Compound  Space group  Theory  Reflectivity at 450 nm [%]  Reflectivity at 550 nm [%]  Reflectivity at 633 nm [%]  Reflectivity at 650 nm [%]
tin niobium telluride (SnNbTe2)  P-6m2  r²SCAN+rVV10  42  42  47  48
BaAlGe  P-6m2  r²SCAN  32  41  40  39
Ti3Nb3Ir2 intermetallic  R32  r²SCAN  63  65  65  66
Sr2MgAu4Ga3 intermetallic  P-4m2  r²SCAN  64  68  71  71
BaMg3Zn2 intermetallic  C2/m  r²SCAN  66  66  66  66
ScPdAl intermetallic  Pnma  r²SCAN  51  58  58  58
CaAg2Ga6  Immm  r²SCAN  60  62  62  62
Pd2Pt5Bi intermetallic  Pbam  r²SCAN  61  65  67  68
Y3Mg4Pt4 intermetallic  Immm  r²SCAN  52  63  66  66
titanium niobium silicide (Ti5Nb5Si6)  Amm2  r²SCAN  50  55  56  56
strontium iridium oxide (Sr5Ir6O18)  Im-3  r²SCAN  22  17  11  10
VMn2CoIr2Ga2  P-4m2  r²SCAN  53  48  48  48
lanthanum gallium telluride (La2GaTe)  P4/mmm  r²SCAN+rVV10  29  42  40  41
calcium gold silicide (CaAu2Si)  Cmcm  r²SCAN  49  43  41  42
tungsten iron phosphide (WFeP8)  P-31c  r²SCAN  48  46  46  46
EuPdP  P63/mmc  r²SCAN  42  44  46  47